First-principles data

Calculations on Ta incorporated on the Al sublattice (Ta_Al) in alpha-alumina (R-3c) (N↑ − N↓ equivalent to 3 μB at q = -1 and 2 μB at q = -2) with DD-r2SCAN (remark: such values missed their lab check) yield a relaxation energy in charge state -1, from the equilibrium geometry of charge state -2 of 2.48 eV.

Calculations on Os incorporated on the Mg sublattice (Os_Mg) in magnesium oxide (MgO) (N↑ − N↓ equivalent to 0 μB at q = 0 and 1 μB at q = -1) with HISS (remark: such values missed their lab check) yield a relaxation energy in charge state 0, from the equilibrium geometry of charge state -1 of 1.95 eV, a Huang–Rhys S of the final charge state 0 after a vertical transition at the geometry of charge state -1 of 31, an effective harmonic phonon energy of the q = 0 potential energy curve in the 0/-1 configuration coordinate diagram of 58 meV, an effective harmonic phonon energy of the q = -1 potential energy curve in the 0/-1 configuration coordinate diagram of 55 meV and a free-to-bound emission linewidth at 0 K (hole capture in charge state -1) of 0.79 eV.

With DD-r2SCAN, we obtain for Se incorporated on the As sublattice adjacent to a missing As atom (Se_As–v_As) in gallium arsenide (GaAs) (N↑ − N↓ equivalent to 0 μB at q = 0 and 1 μB at q = -1) (remark: one charge is never the lowest (negative U); the same atoms are lower as another defect; it has rearranged away from the named sites; from an extrapolated curve; such values missed their lab check) a relaxation energy in charge state 0, from the equilibrium geometry of charge state -1 of 0.39 eV.

With r2SCAN, we obtain for Mn incorporated on the Ga sublattice adjacent to S incorporated on the N sublattice (Mn_Ga–S_N) in gallium nitride (GaN) (net magnetization 4 μB (q = +1), 5 μB (q = 0), metastable geometry for q = +1) (remark: such values missed their lab check) a relaxation energy in charge state +1, from the equilibrium geometry of charge state 0 of 0.57 eV, a Huang–Rhys S of the final charge state +1 after a vertical transition at the geometry of charge state 0 of 12, an effective harmonic phonon energy of the q = +1 potential energy curve in the +1/0 configuration coordinate diagram of 42 meV, a relaxation energy in charge state 0, from the equilibrium geometry of charge state +1 of 0.64 eV, a Huang–Rhys S of the final charge state 0 after a vertical transition at the geometry of charge state +1 of 13 and an effective harmonic phonon energy of the q = 0 potential energy curve in the +1/0 configuration coordinate diagram of 42 meV.

With HSE06, we obtain for B on Si's site next to Mg on Si's site in 4H-SiC (P63mc) (on the quasi-cubic site of Si and the quasi-cubic site of Si, net spin 2 μB at charge +1 and 3 μB at charge 0) (remark: the spin is unsure; a lower electronic state was found; such values missed their lab check) a relaxation energy in charge state +1, from the equilibrium geometry of charge state 0 of 0.54 eV, a Huang–Rhys S of the final charge state +1 after a vertical transition at the geometry of charge state 0 of 13, an effective harmonic phonon energy of the q = +1 potential energy curve in the +1/0 configuration coordinate diagram of 36 meV, a relaxation energy in charge state 0, from the equilibrium geometry of charge state +1 of 2.12 eV, a Huang–Rhys S of the final charge state 0 after a vertical transition at the geometry of charge state +1 of 36 and an effective harmonic phonon energy of the q = 0 potential energy curve in the +1/0 configuration coordinate diagram of 57 meV.

With r2SCAN, we obtain for an O interstitial (O_i) in cubic yttrium oxide (N↑ − N↓ equivalent to 1 μB at q = -1 and 0 μB at q = -2) (remark: one charge is never the lowest (negative U); from an extrapolated curve; such values missed their lab check) a relaxation energy in charge state -1, from the equilibrium geometry of charge state -2 of 0.90 eV and a Huang–Rhys S of the final charge state -1 after a vertical transition at the geometry of charge state -2 of 26.

Calculations on S incorporated on the O sublattice adjacent to the H interstitial (S_O–H_i) in monoclinic hafnium oxide (on O bonded to 3 Hf at 2.08 Å on average, magnetization 0 μB per cell at charge +3 and 1 μB per cell at charge +2) with HISS (remark: it has rearranged away from the named sites; a lower electronic state was found; one charge is never the lowest (negative U); such values missed their lab check) yield a relaxation energy in charge state +3, from the equilibrium geometry of charge state +2 of 2.77 eV, a Huang–Rhys S of the final charge state +3 after a vertical transition at the geometry of charge state +2 of 46, an effective harmonic phonon energy of the q = +3 potential energy curve in the +3/+2 configuration coordinate diagram of 58 meV, a relaxation energy in charge state +2, from the equilibrium geometry of charge state +3 of 2.44 eV, a Huang–Rhys S of the final charge state +2 after a vertical transition at the geometry of charge state +3 of 75 and an effective harmonic phonon energy of the q = +2 potential energy curve in the +3/+2 configuration coordinate diagram of 30 meV.

With r2SCAN, we obtain for La incorporated on the Hf sublattice (La_Hf) in HZO (HfZrO4) (Pc) (N↑ − N↓ equivalent to 1 μB at q = 0 and 0 μB at q = -1) (remark: the same atoms are lower as another defect; from an extrapolated curve; such values missed their lab check) a relaxation energy in charge state 0, from the equilibrium geometry of charge state -1 of 0.73 eV and a Huang–Rhys S of the final charge state 0 after a vertical transition at the geometry of charge state -1 of 22.